Calculated properties

According to r²SCAN+rVV10, monoclinic Bi2Ba2O2Se3 (space group C2/m) has a specific heat at constant volume at 298 K of 0.218 J/(g K).

According to r²SCAN, monoclinic CrLaO4F (space group C2/m) has a specific heat at constant volume at 298 K of 0.487 J/(g K).

At the r²SCAN level, Ca3ZnGe5O14 (space group P321) shows a specific heat at constant volume at 298 K of 0.553 J/(g K).

According to r²SCAN, α-Ga2O3 has a specific heat at constant volume at 298 K of 0.491 J/(g K).

At the r²SCAN level, orthorhombic PtCa2O4 (space group Pbam) shows a specific heat at constant volume at 298 K of 0.400 J/(g K).

At the r²SCAN level, rhombohedral Mg3TeO6 (space group R3) shows a specific heat at constant volume at 298 K of 0.603 J/(g K).

According to r²SCAN+rVV10, Ba3PtSe2 (space group Immm) has a specific heat at constant volume at 298 K of 0.192 J/(g K).

According to r²SCAN, orthorhombic K2S3O6 (space group Pnma) has a specific heat at constant volume at 298 K of 0.729 J/(g K).

At the r²SCAN+rVV10 level, monoclinic AgYCa2Se4 (space group P2/m) shows a specific heat at constant volume at 298 K of 0.324 J/(g K).

According to r²SCAN, tetragonal CdMg4S5 (space group I-4m2) has a specific heat at constant volume at 298 K of 0.597 J/(g K).

According to r²SCAN+rVV10, rhombohedral Sn3PtS8 (space group R-3m) has a specific heat at constant volume at 298 K of 0.332 J/(g K).

According to r²SCAN, orthorhombic CdSiAsP (space group I212121) has a specific heat at constant volume at 298 K of 0.357 J/(g K).

At the r²SCAN level, orthorhombic TiCs2OF4 (space group Cmcm) shows a specific heat at constant volume at 298 K of 0.424 J/(g K).

At the r²SCAN+U level, orthorhombic Cr3YBa2O7 (space group Pmmm) shows a specific heat at constant volume at 298 K of 0.421 J/(g K).

At the r²SCAN level, orthorhombic EuH2 (space group Pnma) shows a specific heat at constant volume at 298 K of 0.263 J/(g K).

At the r²SCAN level, hexagonal Y3WO9B (space group P63) shows a specific heat at constant volume at 298 K of 0.414 J/(g K).

At the r²SCAN+rVV10 level, hexagonal MnK6S4 (space group P63mc) shows a specific heat at constant volume at 298 K of 0.626 J/(g K).

According to r²SCAN, tetragonal Al2BeSiN4 (space group I-42m) has a specific heat at constant volume at 298 K of 0.755 J/(g K).

According to r²SCAN+rVV10, GeAsTe (space group Pnna) has a specific heat at constant volume at 298 K of 0.258 J/(g K).

At the r²SCAN+U+rVV10 level, monoclinic In2Mn3F8 (space group C2/m) shows a specific heat at constant volume at 298 K of 0.535 J/(g K).

According to r²SCAN+rVV10, Hf2ZrS6 (space group C2/m) has a specific heat at constant volume at 298 K of 0.316 J/(g K).

At the r²SCAN+rVV10 level, orthorhombic In4Se3 (space group Pnnm) shows a specific heat at constant volume at 298 K of 0.244 J/(g K).

At the r²SCAN level, monoclinic VLiK2O4 (space group C2/m) shows a specific heat at constant volume at 298 K of 0.779 J/(g K).

At the r²SCAN level, Li4SnS4 (space group Pnma) shows a specific heat at constant volume at 298 K of 0.717 J/(g K).